Computed values

Crystal & Symmetry & System & Theory & Remark & Result \\
\hline
HfZrO4 & Pc & Au on Hf's site, polar orthorhombic phase, Hf and Zr in alternate (001) planes, charge 0, spin 1/2, about C1 symmetry, nucleus: Zr with 7 O at 2.02 to 2.26 Å, 2.13 Å from the atom with the most spin & DD-PBE0 on HSE06 geometries & not checked against measurements & e²qQ/h (⁹¹Zr) -31.3 MHz \\
step N$_{2}$O* → N$_{2}$* + O* on TMM-precovered Ru(0001) (2.9 TMM/nm²) & - & 1.02 nm² cell, tmm: trimethylenemethane & rev-vdW-DF2 & the saddle has no imaginary mode on a rigid slab; the saddle is mainly another motion than the bond's breaking & breaking N-O bond distance at the TS 1.40 Å; net Bader charge of the adsorbate at the transition state -1.05 e; ZPE correction to the forward barrier -0.03 eV \\
bare W(100) & - & one impact of a neutral 8 eV He atom, incident along the normal, on a line that passes 1.29 Å from W at the top and 1.64 Å from W at the top, slab at 0 K & PBEsol molecular dynamics & not checked against measurements; the slab relaxed to another structure in this functional; one trajectory, not a mean & KE of reflected He 6.64 eV; kinetic energy of reflected helium normalised to its impact energy (E/E$_{0}$) 83.0 % \\
V_O near the SiO$_{2}$/polar-face 4H-SiC interface (model 3) & - & amorphous SiO$_{2}$ on 4H-SiC(000$\bar{1}$) (C face), interface no. 2, 5.2 Å from the interface into the SiO$_{2}$, site with 2 Si nearest neighbours & HISS & one site in one model; a metastable level in HSE06; not converged with the cell's size; the same calculation in HSE06 missed its lab check & (+2/+1) charge transition level above the VBM of 4H-SiC 1.41 eV \\